crystal; symmetry; method; formation energy [eV per atom]
CdCN2 (cadmium cyanamide); R-3m; HSEsol; 0.06
Sc3AlC4; Cm; r2SCAN meta-GGA; -0.39
Ba2PdIn3; Cm; r2SCAN meta-GGA; -0.63
Zn2GeO4 (zinc germanate); Imma; r2SCAN+U; -1.81